r²SCAN+rVV10 predicts that a (110) slab of Au7Cs3 (#2) has a surface formation energy of 0.55 J/m^2.

r2SCAN predicts that the (1-10) surface of MgAl4Te7 (P1) has a surface formation energy of 0.39 J/m^2.

r2SCAN gives a (021) slab of Zn2TlK3Si2Te8 (#16) a surface formation energy of 0.27 J/m^2.

r2SCAN gives a (121) slab of orthorhombic NbBiO4 a surface formation energy of 0.72 J/m^2.

r2SCAN gives a (001) slab of double perovskite InSr2SbO6 a surface formation energy of 1.31 J/m^2.

r2SCAN gives a (01-11) slab of IrOsRe6 (#164) a surface formation energy of 3.56 J/m^2.

r²SCAN+rVV10 predicts that a (312) slab of TlGeTe2 (#140) has a surface formation energy of 0.34 J/m^2.

r2SCAN predicts that the (133) surface of Mo2B (Fddd) has a surface formation energy of 3.10 J/m^2.

r2SCAN gives a (100) slab of CdHgSi2As4 (#82) a surface formation energy of 0.73 J/m^2.

r²SCAN+rVV10 gives a (2-10) slab of (C2H6)(CH4)(HCl)2(PBrF2) (#2) (remark: perhaps lowered by a distortion) a surface formation energy of 0.09 J/m^2.

r²SCAN+rVV10 gives a (0001) slab of SnPrNaS3 (#156) (remark: may be polar) a surface formation energy of 0.39 J/m^2.

r²SCAN+rVV10 predicts that the (20-1) surface of ZnInSbTe (Cc) has a surface formation energy of 0.51 J/m^2.

r²SCAN+rVV10 predicts that a (112) slab of AuAg3Mg4Sb4 (#120) has a surface formation energy of 0.76 J/m^2.

r²SCAN+rVV10 predicts that a (100) slab of Sr4Sb2Te (#122) (alternative termination) has a surface formation energy of 0.68 J/m^2.

r2SCAN gives the (11-20) surface of Cd4ZnO5 (R3m) a surface formation energy of 0.80 J/m^2.

r²SCAN+rVV10 gives a (101) slab of Bi2Se3 (#70) a surface formation energy of 0.37 J/m^2.